the silver zinc gallium oxide AgZn2GaO4 [I-42m, tetragonal] was studied in HSE06, where its computed smallest direct gap equals 1.929 eV.